DFT results

baddeleyite-type HfO2, phosphorus at the hafnium position, charge +1, atom: Hf with 6 O at 1.97 to 2.24 Å, 4.0 Å from the defect | PBEsol ΔSCF on r2SCAN geometries (remark: such values missed their lab check, which had only other elements; the frozen core may make Hf's shifts 10 to 20% too large) | core-level Hf 4f binding-energy shift (relative to the perfect crystal) 0.20 eV
amorphous-phase Ga2O3, O atom (bonded to 3 Ga; 3.01 Å from the defect) at interstitial H (charge -1; as a hydroxyl; nearest metals Ga at 2.0 Å, Ga at 2.5 Å, Ga at 2.5 Å, Ga at 3.1 Å and Ga at 3.7 Å) | DFT (r2SCAN) (remark: such values missed their lab check; a learned potential made the glass; metals trap two of the electrons, and in HSE06 such forms are almost never as stable as charge +1; the sign means little, as η is near 1) | quadrupole coupling C_Q of ¹⁷O 4.87 MHz | field-gradient asymmetry η 0.97
the gas-phase reaction MoO2Br2 + SiH3OH → MoO(OSiH3)(OH)Br2, second reactant: a molecular model of a lone silanol, in its smallest model; surface modeled: silica | transition-state theory with Eckart tunneling on CCSD(T)//ωB97X-D3(BJ) (remark: not checked against measurements; its basis overbinds saddles with such heavy atoms, so the barrier is probably too low) | log10 of the rate constant in cm³ molecule⁻¹ s⁻¹ (100 °C, high-pressure limit) -24.6 | log10 of the rate constant in cm³ molecule⁻¹ s⁻¹ (200 °C, high-pressure limit) -22.7 | log10 of the rate constant in cm³ molecule⁻¹ s⁻¹ (300 °C, high-pressure limit) -21.4 | log10 of the rate constant in cm³ molecule⁻¹ s⁻¹ (400 °C, high-pressure limit) -20.4
decomposition of adsorbed MoH(CO)2 to adsorbed MoH(CO) and adsorbed CO on the Mo(110) surface | harmonic transition-state theory on RPBE//rev-vdW-DF2 | log10 of the forward rate constant in s⁻¹ (200 °C) 8.4 | log10 of the forward rate constant in s⁻¹ (300 °C) 9.3 | log10 of the forward rate constant in s⁻¹ (400 °C) 9.9 | log10 of the backward rate constant in s⁻¹ (300 °C, per site at unit coverages) 10.6
ZnGaInO4 (space group P2/m), complex of a zinc antisite on the gallium site and aluminum at the gallium position, Ga and Zn ordered in rows, charge 0, spin 1/2, about Cs symmetry, nucleus: In with 6 O at 2.15 to 2.23 Å, 4.42 Å from the atom with the most spin, mean of 2 alike | hybrid DFT (HSE06) (remark: the isotropic part lacks core polarization) | isotropic ¹¹⁵In hyperfine coupling a -14.8 MHz | axial ¹¹⁵In hyperfine coupling b (A∥ = a + 2b) 0.60 MHz
reaction IrCl2(g) + e⁻ → IrCl⁻(g) + Cl(g) | ωB97M-V//ωB97X-D3(BJ) (remark: not checked against measurements; a ground state's spin is unsure) | thermochemical threshold energy at 0 K 2.16 eV
PH3 adsorbed on Ir(111), with a quarter layer of O in fcc hollows (2×2), coverage 0.98 per nm², intact | vdW-DF2 (remark: at best metastable, as a reacted form is lower in r2SCAN+rVV10) | shortest bond from adsorbate P to surface Ir 2.31 Å
SiH3O → SiH3 + O (gas phase), parent molecule: siloxy radical | B2GP-PLYP-D3(BJ)//ωB97X-D3(BJ) (remark: not checked against measurements) | bond dissociation energy at 0 K 4.49 eV
loss of one H atom from adsorbed CH2NH to the surface, forming CHNH* and H*, on Al-terminated Al3Ta(110) | harmonic transition-state theory on RPBE//rev-vdW-DF2 | log10 of the forward rate constant in s⁻¹ (200 °C) 4.7 | log10 of the forward rate constant in s⁻¹ (300 °C) 6.2 | log10 of the forward rate constant in s⁻¹ (400 °C) 7.3 | log10 of the reaction probability per collision from the gas (300 °C) -5.2
Cu (space group Fm-3m), (100) biaxial tension, equal in-plane strains, zero out-of-plane normal stress | DFT (r2SCAN) | distance between the Cu-Cu neighbours that the load stretches most (at 8% biaxial strain) 2.729 Å
amorphous oxide of Ga and Zn in the atomic ratio 1:5, O atom (neighbours Zn at 1.82 Å (which has 3 O), Zn at 2.00 Å (4 O), Zn at 2.06 Å (4 O), Zn at 2.16 Å (4 O); 2.46 Å from the defect) at an O vacancy (charge +2; the missing O was bonded to 4 Zn; nearest metals Zn at 2.1 Å, Zn at 2.3 Å, Zn at 2.3 Å, Zn at 2.4 Å and Zn at 2.9 Å) | DFT (r2SCAN) (remark: not checked against measurements; a learned potential made the glass; without the cell's charged background, about 0.2 eV higher per unit of positive charge; with the core hole its sign may differ) | initial-state O 1s binding-energy shift (relative to its element's mean in the defect-free film) 0.49 eV | initial-state O 1s binding-energy shift (relative to the same atom without the defect) 0.85 eV
TiO2 in the α-PbO2 structure with 2 Ti replaced by Hf in a cell of 8 formula units, quasi-random site occupation (one cell), zero-stress geometry | r2SCAN+rVV10 (remark: this method missed its lab check; these methods wrongly put other TiO2 phases below rutile; the α-PbO2-type cell's phonons weren't tested) | energy relative to the rutile phase -53.3 meV per formula unit